Computed values

Q: What does hybrid DFT (HSE06) give for Ca3SnSe4 (Cmmm)?
A: The calculated largest gap near EF is 2.444 eV and the calculated highest occupied to lowest unoccupied eigenvalue gap is 2.444 eV.